Simulation summary

Crystal  Space group  System  Method  Remark  Result
dissociation of adsorbed CH₃CNCH₂ into CH₂CNCH₂* and H* on Al-terminated θ-CuAl₂(001)  -  -  rev-vdW-DF2  not checked against measurements; the surface itself rearranges  reaction energy with each species adsorbed separately 0.09 eV
monoclinic ZrO₂(010) slab contacted on both sides by TiN(001), with a surplus of 5.5 O atoms nm⁻²  -  O atom (bonded to 3 Zr at 2.08 to 2.16 Å; 4.2 Å into the monoclinic ZrO2(010) from the electrode's outer plane) in a stack  DFT (r2SCAN)  one small model of the interface  oxygen net charge from Bader partitioning of the ground-state density -1.31 e; electron gain Δn at the core-hole site (bands within ~1 eV of EF) 0.00
(111) slab in vacuum with 5 cation layers cut from bulk rhombohedral HfO₂ (space group R3)  -  Miller indices based on a 5.1 × 5.1 × 5.1 Å unit cell, F⁻ adsorption on the positive face and F-for-O substitution on the negative face, 1 of each per 44 Å² surface cell  PBEsol on r2SCAN+rVV10 geometries  not checked against measurements; it may have no barrier to the lower form; rough, as the bare film leaves this phase; only metastable  energy of reaction of HF with the clean slab to give surface charges and H₂O, per charge pair (negative if downhill) -2.245 eV
SiH₂F⁺ formation from gas-phase SiH₃F (e⁻ + SiH₃F → SiH₂F⁺ + H + 2e⁻)  -  -  PBE0-D3(BJ)//ωB97X-D3(BJ)  not checked against measurements  thermodynamic energy threshold E_thr at 0 K 11.98 eV
β-Si₃N₄(0001) with 6.0 NH₂/nm² and 6.0 NH/nm²  -  band of the scissor of NH2 bonded to Si (3 modes per cell) at the reacting site before the step N-H* + HfCp(NMe2)3 → N-Hf(C5H5)(NMe2)2* + HNMe2, 1.5 nm² per periodic cell  DFT (PBEsol)  not checked against measurements; rough, from few k-points  infrared band strength per cell, summed over the two in-plane axes 33 km/mol
CH₃* adlayer on ε-TaN(101̄1) (N termination)  -  slab cell with a surface area of 1.12 nm²  r2SCAN+rVV10//rev-vdW-DF2  not checked against measurements  mean adsorption energy per adsorbate at 0.9 per nm² (negative values mean binding) -2.74 eV; mean adsorption energy per adsorbate at 3.6 per nm² (negative values mean binding) -2.77 eV; mean adsorption energy per adsorbate at 5.4 per nm² (negative values mean binding) -2.60 eV; mean adsorption energy per adsorbate at 7.1 per nm² (negative values mean binding) -2.49 eV; mean adsorption energy per adsorbate at 8.9 per nm² (negative values mean binding) -2.22 eV; mean adsorption energy per adsorbate at 10.7 per nm² (negative values mean binding) -2.01 eV
bare Ru(0001)  -  (2,4-dimethylpentadienyl)(ethylcyclopentadienyl)ruthenium adsorbed on a full inhibitor layer of bis(dimethylamino)dimethylsilane (bound by SiMe2(NMe2)2 → SiC6H17N2* + ½ H2; 1.9 per nm²), 1.57 nm² cell, gas at 10 Pa  transition-state theory on optB88-vdW//r2SCAN+rVV10  not checked against measurements; with estimated vibrations  common logarithm of the fraction of sites occupied by the intact molecule at equilibrium at 250 °C, disregarding reactions -6.7
antipolar orthorhombic (Pbca) HfO₂ doped with 6.25 cat.% Al, charge-compensated by oxygen vacancies on 1.56% of the O sites  -  epitaxially strained to the (111) plane of the polar phase at +3% biaxial strain, in its own lowest-energy orientation, single Hf₃₀Al₂O₆₃ SQS  DFT (PBEsol)  not checked against measurements  calculated band gap (counting any defect levels) 3.98 eV
the reaction SiH3OC(CH3)(CHC(CH3)(O))* → acac* + SiH3* on Ru/Si-terminated CsCl-type RuSi(110)  -  acac: acetylacetonate  harmonic transition-state theory on rev-vdW-DF2  this method missed its lab check on barriers; it probably has a faster way to split  log₁₀(k_−1/s⁻¹), reverse step, per site with θ = 1 for each reacting adsorbate, T = 300 °C 7.1; log10 of the reactive uptake coefficient per gas-surface collision at T = 300 °C 0.0
alpha-quartz silica  P3₂21, #154  N replacing O, most stable configuration of each charge state  DFT (r2SCAN)  not checked against measurements  P_min (q = -1, EF at VBM), lowest principal value of the elastic dipole tensor Pij (P > 0 for expansion) -1.1 eV; P2 (principal elastic dipole components ordered P1 ≤ P2 ≤ P3, positive = expansive), q = -1, EF = E_VBM 0.6 eV; largest principal value of the elastic dipole tensor in charge state -1 with the Fermi level at the VBM (positive for lattice expansion) 3.4 eV
amorphous TiO₂ with 4.1 OH per 100 Å² of surface  -  reaction O-H* + Ru(EtCp)2 → O-Ru(EtCp)* + EtCpH (Ru(EtCp)2 = bis(ethylcyclopentadienyl)ruthenium) at a full inhibitor layer of butanethiol (bound by BuSH + OH* → C4H9S* + H2O; 2.7 per nm²), lateral cell area 1.46 nm², under 10 Pa of gas  transition-state theory on r2SCAN+rVV10  not checked against measurements; an unconfirmed saddle; one patch of a glass that a learned potential made; the separated products may be too high; with estimated vibrations  lg(r_net / s⁻¹) per site, competing pathways excluded, T = 150 °C -21.1; lg(r_net / s⁻¹) per site, competing pathways excluded, T = 250 °C -17.4; lg(r_net / s⁻¹) per site, competing pathways excluded, T = 350 °C -14.9
H₂S on Si₀.₅Ge₀.₅(100) where every dimer has OH on its Si atom and H on its Ge atom, these alternating sides along the row  -  adsorbed as the whole molecule, 0.82 per square nanometre  RPA@PBEsol//r2SCAN+rVV10  not checked against measurements; one random arrangement of the alloy  energy of adsorption, negative when adsorption is favorable -0.35 eV
bare (111) face of copper  -  HfCl4 adsorbed on a full inhibitor layer of 1,3-dimethylimidazol-2-ylidene (bound by IMe → C5H7N2* + ½ H2; 3.4 per nm²), lateral cell area 1.48 nm², under 10 Pa of gas  transition-state theory on r2SCAN+rVV10  not checked against measurements; the adsorbed precursor has a lower state, perhaps behind a barrier; with estimated vibrations  common logarithm of the fraction of sites occupied by the intact molecule at equilibrium at 250 °C, disregarding reactions -6.0
N on O's site in amorphous In-Zn oxide (In:Zn = 5:1)  -  mean over sites  DFT (r2SCAN)  a learned potential made the glass; not checked against measurements, and a related check on crystals missed; a single hole may be bound too weakly  U_eff 0.27 eV
wurtzite AlN (0001) slab model (space group P63mc, 6 cation layers, no substrate)  -  2×2 slab, positive and negative faces covered with OH⁻ and H⁺, respectively, at 4 per 33 Å² each  r2SCAN+rVV10  not checked against measurements; unsure, as the film's gap is nearly or fully closed in r2SCAN+rVV10; rough  triplet energy relative to the singlet 1.2 eV
isolated Ar⁰–Pb⁰ atom pair  -  collision: head-on, energy: CM frame, electronic state: lowest found  scalar-relativistic PBE0  not checked against measurements; lacks spin-orbit coupling, which matters here  closest-approach distance at 1 eV 2.382 Å; closest-approach distance at 3 eV 2.107 Å; closest-approach distance at 10 eV 1.784 Å; closest-approach distance at 30 eV 1.483 Å; closest-approach distance at 100 eV 1.155 Å
the aqueous cleavage of the Si-N bond of Si(NH2)2(OH)-NHSiH3 (a cluster model of silicon nitride) by HF with H3O⁺  -  3 further explicit waters, etchant at 1 mol/L, its parts already together, a second alternative to the lowest path found, associative path  LC-ωPBE-D3(BJ)/SMD//B3LYP-D4  this method missed its lab check; ωB97M-V's Si-N barriers are far below those from measured etch rates  largest free energy barrier at 25 °C measured from the reactants or any preceding minimum 40.6 kJ mol⁻¹
interstitial hydrogen in amorphous indium gallium zinc oxide (In:Ga:Zn = 1:1:4)  -  -  HISS  a learned potential made the glass; not checked against measurements; some of its traps are shallow in r2SCAN, and may ionise in a larger cell  standard deviation among samples of the (+1/-1) adiabatic transition level, each charge's most stable site 0.35 eV
reaction Mo((CH3)3CN)2(HN(CH3)2)(NH2)* → Mo((CH3)3CN)2(NH2)* + HN(CH3)2* on Mo/N-terminated β-Mo2N(001)  -  -  r2SCAN+rVV10//rev-vdW-DF2  the same calculation in rev-vdW-DF2 missed its lab check; the program warned about an electronic state; the barrier may be too low, as DFT didn't follow the whole path  forward barrier Ea,fwd, referenced to the adsorbed reactant 0.26 eV
Ti_6 on single-layer MoS₂  -  lowest-lying isomer found, unreacted with the support  DFT (PBEsol)  the same calculation in r2SCAN+rVV10 missed its lab check; rests on an intact structure that is metastable against reacting with the surface  cluster binding energy per atom vs. separated adatoms on the surface (positive = bound) 1.49 eV; energy to remove one atom from the cluster as an isolated adatom 1.51 eV; formation energy per atom relative to the bulk metal 1.30 eV; E_bind per atom, free-atom reference (positive = stable) 4.52 eV; binding energy relative to separate adsorbed clusters of 4 and 2 atoms (positive if bound) 2.04 eV; binding energy relative to separate adsorbed clusters of 3 and 3 atoms (positive if bound) -0.17 eV
gas-phase reaction [ZnCl(OH)]2 → 2 ZnCl(OH)  -  -  r2SCAN-D4//PBE0-D3(BJ)  not checked against measurements  298 K dissociation enthalpy 168.2 kJ mol⁻¹
orthorhombic SrAu₂In₂  Pnma, #62  DFT-r2SCAN optimised structure, b0 < a0 < c0  r2SCAN + Boltzmann transport with a constant mean free path  this method missed its lab check; the bands' parts of the mean Hall coefficient nearly cancel, so unequal scattering could change even its sign  Hall carrier density at 295 K from the absolute value of the average Hall coefficient 7.08 ×10²² cm⁻³; 295 K Hall mobility per nm of MFP 0.431 cm2/V·s
adsorbate-free Rh (111) facet  -  C atom (in C2H5; bonded to 3 H and C) of reacted ZnEt2 (split into C2H5Zn (on Rh) and C2H5 (on Rh)), surface coverage 1.01 nm⁻²  r2SCAN ΔSCF on r2SCAN+rVV10 geometries  not checked against measurements; other products may be lower  C 1s XPS chemical shift from C bound to 3 H and one C in gas-phase Zn(C2H5)2, with the work function of the surface before adsorption added -1.11 eV; initial-state part of the C 1s shift (relative to C bonded to 3 H and C in gaseous ZnEt2, after adding the adsorbate-free surface's work function) 1.59 eV; final-state (screening) part of the C 1s shift (relative to C bonded to 3 H and C in gaseous ZnEt2, after adding the adsorbate-free surface's work function) -2.70 eV
gas-phase reaction Mo(NMe2)6 → Mo(NMe2)5 + NMe2  -  -  a collision-limit estimate on ωB97M(2)//PBE0-D3(BJ)  not checked against measurements  upper bound on log10(k∞/s⁻¹) at 200 °C -0.8; upper bound on log10(k∞/s⁻¹) at 300 °C 3.2; upper bound on log10(k∞/s⁻¹) at 400 °C 5.9
a free-standing (011) film of 8 cation layers cut from polar orthorhombic (Pca21) Hf0.5Zr0.5O2  -  polar axis c, Hf and Zr in alternate planes, with 1 × (O replaced by 2 F) on each face per 37 Å² cell, faces named by its polarization as cut  r2SCAN+rVV10  not checked against measurements; the film left that phase as it relaxed, and what it became depends on the search; the k-mesh can miss a band edge  IE (positive polar face) 7.79 eV; ionisation energy at the polarisation's negative face 7.84 eV; P+ surface electron affinity 3.53 eV; depth of the conduction band minimum below the vacuum level of the negative polar face 3.58 eV; calculated band gap (counting any surface states) 4.26 eV
short-circuited TiN(111)/AlN(0001)/TiN(111) capacitor with a wurtzite film and N-terminated electrodes  -  8 cation layers thick, rock-salt TiN strained to match the film, abrupt interfaces, single domain  self-consistent HSE06 on r2SCAN+rVV10 geometries  not checked against measurements; an electrode reconstructed; sensitive to the k-mesh; a hybrid is unreliable in the metal  normal component of the electric field within the film (negative if directed against the polarisation) 2.8 MV/cm
reaction cyclo[CH2CH2CH2CH2CHCH]* → cyclo[CH2CH2CH2CHCHCH]* + H* on Si-terminated TiSi(210) (axes b < c < a)  -  -  rev-vdW-DF2  this method missed its lab check  forward barrier Ea,fwd, referenced to the adsorbed reactant 0.63 eV; TS energy vs. gas-phase reactant -0.19 eV
aqueous half-reaction [Co(OH)(H2O)5]²⁺ + e⁻ ⇌ [Co(OH)(H2O)5]⁺  -  -  ωB97M-V/C-PCM//B3LYP-D4 with no outer waters and a literature proton hydration energy  the same calculation in ωB97M-V/SMD missed its lab check  standard half-cell reduction potential versus SHE 2.28 V
neutral complex [Fe(CN)₂(H₂O)₄] in water  -  octahedral, quintet, ligand bound by 2 C; ligand, in any protonation state: cyanide  ωB97M-V/SMD//B3LYP-D4 with no outer waters  -  WBI between Fe and the ligand's donor C 0.32; WBI_min(Fe–OH2) 0.12; largest Fe–water Wiberg bond order 0.13
TaC  Fm-3m  slip by 1/2[1-10] on (110), under 3% compressive strain along the plane's normal, counting the work against that constant stress  RPBE on r2SCAN geometries  not checked against measurements  unstable SFE with out-of-plane relaxation only 2366 mJ/m²
gas-phase reaction BiH2(OiPr) → BiH2 + OiPr  -  -  ωB97M-V//PBE0-D3(BJ)  not checked against measurements  bond strength as the dissociation enthalpy at T = 298 K 229.2 kJ mol⁻¹; Gibbs free energy of reaction at 298 K and 1 bar 181 kJ mol⁻¹; Gibbs free energy of reaction at 500 K and 1 bar 147 kJ mol⁻¹; Gibbs free energy of reaction at 700 K and 1 bar 113 kJ mol⁻¹
substitutional Mg on the Sn site in freestanding 1T-SnS₂ monolayer  -  -  r2SCAN+rVV10 with spin–orbit coupling  one charge is never the lowest in HSE06 (negative U); such values missed their lab check  charge-state transition level (0/−1) referenced to the VBM 1.54 eV; charge-state transition level (0/−1) under the CBM 0.42 eV; (0/-1) charge transition level relative to the vacuum level -5.57 eV; charge-state transition level (−1/−2) referenced to the VBM 1.28 eV; charge-state transition level (−1/−2) under the CBM 0.68 eV; (-1/-2) charge transition level relative to the vacuum level -5.83 eV